Calculated properties

| formula | functional | result |
|---|---|---|
| Mo Σ19(116) GB with B segregated interstitially to both site 1 and site 2 | PET-MAD (a learned potential) | ΔE<sub>seg</sub> per defect -2.55 eV; grain-boundary energy γ<sub>GB</sub> -0.788 J/m^2; grain boundary excess volume 0.437 angstrom |
| second structural variant of the Σ3(111) Cu boundary with one C atom in interstitial position 1 per 6-fold supercell | DFT-r2SCAN | ΔE<sub>seg</sub> per defect -0.301 eV; grain-boundary energy γ<sub>GB</sub> -0.0585 J/m^2; grain boundary excess volume 0.116 angstrom; specific GB resistivity γ 0.4329 fΩ m² |
| Σ27(115) grain boundary in Cu with C in hole 1 and S for its roomy atom and its tight atom taken out | PET-MAD (a learned potential, grain ang: 18, relaxed ang: 13) | ΔE<sub>seg</sub> per defect -0.397 eV; grain-boundary energy γ<sub>GB</sub> 0.775 J/m^2; grain boundary excess volume 1.74 angstrom |
| Cu Σ13(510) GB with O substituted for Cu at the open site | PET-MAD (a learned potential) | ΔE<sub>seg</sub> per defect -0.803 eV; grain-boundary energy γ<sub>GB</sub> 0.534 J/m^2; grain boundary excess volume 0.715 angstrom |
| Σ3(112) molybdenum grain boundary with sulfur segregated to interstitial site 2 | PET-MAD (a learned potential) | ΔE<sub>seg</sub> per defect -1.23 eV; grain-boundary energy γ<sub>GB</sub> -1.03 J/m^2; grain boundary excess volume 1.06 angstrom |
| (10-15) grain boundary in ruthenium with carbon occupying interstice 2, carbon replacing the host atom at the spacious site and sulfur replacing that at the compressed site | DFT-r2SCAN | ΔE<sub>seg</sub> per defect -1.11 eV; grain boundary excess volume 0.991 angstrom; specific GB resistivity γ 0.8883 fΩ m² |
| (10-15) ruthenium grain boundary with the atom at the spacious site removed | DFT-r2SCAN | ΔE<sub>seg</sub> per defect -0.794 eV; grain-boundary energy γ<sub>GB</sub> 2.83 J/m^2; grain boundary excess volume 0.607 angstrom; specific GB resistivity γ 0.7911 fΩ m² |
| Σ5(310) cobalt grain boundary with co-segregated interstitial phosphorus (site 1) and interstitial boron (site 3) | r2SCAN | ΔE<sub>seg</sub> per defect -1.64 eV; grain-boundary energy γ<sub>GB</sub> -1.25 J/m^2 |